r2SCAN predicts that rosiaite-type CaSb2O6 has a conduction-band density of states effective mass of 0.42 m₀, an effective electron mass mn* in the direction of lowest mass of 0.38 m₀, a maximum directional electron effective mass of 0.55 m₀, a splitting between the lowest and next conduction bands at the conduction band minimum of 3.04 eV, a m*_DOS,h of 7.63 m₀ and a lowest hole effective mass in any crystal direction of 2.46 m₀.

r2SCAN+rVV10 predicts that MgAl2Te2Se2 (R-3m, rhombohedral) has a conduction-band density of states effective mass of 1.50 m₀, an effective electron mass mn* in the direction of lowest mass of 0.27 m₀, a maximum directional electron effective mass of 0.91 m₀, a splitting between the lowest and next conduction bands at the conduction band minimum of 0.27 eV, a m*_DOS,h of 6.29 m₀ and a lowest hole effective mass in any crystal direction of 1.45 m₀.

r2SCAN+rVV10 predicts that Zn2SeCl2 (I-4m2, tetragonal) has a conduction-band density of states effective mass of 0.28 m₀, an effective electron mass mn* in the direction of lowest mass of 0.28 m₀, a maximum directional electron effective mass of 0.31 m₀, a splitting between the lowest and next conduction bands at the conduction band minimum of 1.99 eV, a m*_DOS,h of 5.20 m₀ and a lowest hole effective mass in any crystal direction of 0.60 m₀.

r2SCAN+D4 gives WMo2Se2S4 (P3m1, trigonal) a conduction-band density of states effective mass of 2.29 m₀, a smallest vertical gap to the next band up among states near the conduction band edge of 0.00 eV, an effective electron mass mn* in the direction of lowest mass of 0.43 m₀, a splitting between the lowest and next conduction bands at the conduction band minimum of 0.00 eV, a m*_DOS,h of 2.05 m₀ and a smallest energy separation to the next band among states near the valence band maximum of 0.07 eV.

r2SCAN predicts that NaPbSeBr (P4/nmm) has a conduction-band density of states effective mass of 1.16 m₀, an effective electron mass mn* in the direction of lowest mass of 0.15 m₀, a maximum directional electron effective mass of 6.79 m₀, a splitting between the lowest and next conduction bands at the conduction band minimum of 0.20 eV, a m*_DOS,h of 1.38 m₀ and a lowest hole effective mass in any crystal direction of 0.14 m₀.

r2SCAN gives thortveitite-type In2Ge2O7 a conduction-band density of states effective mass of 0.27 m₀, an effective electron mass mn* in the direction of lowest mass of 0.26 m₀, a maximum directional electron effective mass of 0.29 m₀, a splitting between the lowest and next conduction bands at the conduction band minimum of 4.59 eV, a m*_DOS,h of 5.14 m₀ and a lowest hole effective mass in any crystal direction of 1.54 m₀.

r2SCAN+rVV10 predicts that KMnBi (P4/nmm, tetragonal) has a conduction-band density of states effective mass of 0.16 m₀, an effective electron mass mn* in the direction of lowest mass of 0.16 m₀, a maximum directional electron effective mass of 0.21 m₀, a splitting between the lowest and next conduction bands at the conduction band minimum of 0.64 eV, a m*_DOS,h of 3.67 m₀ and a lowest hole effective mass in any crystal direction of 0.45 m₀.

r2SCAN+D4 predicts that GaSe (P-3m1, trigonal) has a conduction-band density of states effective mass of 0.15 m₀, a smallest vertical gap to the next band up among states near the conduction band edge of 1.26 eV, an effective electron mass mn* in the direction of lowest mass of 0.14 m₀, a maximum directional electron effective mass of 0.19 m₀, a splitting between the lowest and next conduction bands at the conduction band minimum of 1.36 eV and a m*_DOS,h of 0.72 m₀. Measurements on GaSe (hexagonal, P63/mmc) find an electron mass of 0.5 m_e (in the basal plane).